Calculated properties

- orthorhombic Al4PAs3 (Pmm2, orthorhombic), +1% biaxial strain in the (001) plane: CHGNet 0.3.0 (machine-learned potential) strain energy Es 0.510 meV per atom, mean biaxial stress (tension positive) 0.342 GPa
- rhombohedral PtCu6 (R-3m, rhombohedral), -1% biaxial strain in the (0001) plane: PET-OMat-S (machine-learned potential) strain energy Es 2.271 meV per atom, mean biaxial stress (tension positive) -2.958 GPa
- pyrochlore lanthanum dititanate, +2% biaxial strain in the (001) plane: MACE-MPA-0 (machine-learned potential) strain energy Es 9.501 meV per atom, mean biaxial stress (tension positive) 5.701 GPa
- cubic Sn3SiGe4 (P-43m, cubic), -1.2% biaxial strain in the (001) plane: MACE-MPA-0 (machine-learned potential) strain energy Es 1.494 meV per atom, mean biaxial stress (tension positive) -0.754 GPa
- hcp cobalt, -3% biaxial strain in the (0001) plane: MEAM (force field) strain energy Es 25.69 meV per atom, mean biaxial stress (tension positive) -13.21 GPa
- trigonal Nb3VC3Si (P3m1, trigonal), -3% uniaxial strain along [1-100]: PET-OMAD-S (machine-learned potential) strain energy Es 8.923 meV per atom, uniaxial stress (tension positive) -8.238 GPa
- cubic cesium iodide (Fm-3m, cubic), +3% biaxial strain in the (001) plane: PET-MAD-S 1.6 (machine-learned potential) strain energy Es 6.812 meV per atom, mean biaxial stress (tension positive) 0.565 GPa
- cubic AlB3N4 (P-43m, cubic), +3% uniaxial strain along [111]: GFN1-xTB (tight binding) strain energy Es 9.819 meV per atom, uniaxial stress (tension positive) 14.20 GPa
- InHF2 (P4/mmm), -1.5% biaxial strain in the (001) plane: PBE strain energy Es 5.739 meV per atom, mean biaxial stress (tension positive) -3.683 GPa
- monoclinic Y3ScSi6N8O6 (Cm, monoclinic), -0.5% uniaxial strain along [100]: SevenNet-0 (machine-learned potential) strain energy Es 0.231 meV per atom, uniaxial stress (tension positive) -1.221 GPa
- tetragonal Na2HgO2 (I4/mmm, tetragonal), +2.4% biaxial strain in the (001) plane, other dimensions held: PET-OMat-S (machine-learned potential) strain energy Es 4.495 meV per atom, mean biaxial stress (tension positive) 1.735 GPa
- rhombohedral FeF3 (R-3c), +2.25% shear strain between [11-20] and [1-100]: MACE-MPA-0 (machine-learned potential) strain energy Es 1.070 meV per atom, τ 1.054 GPa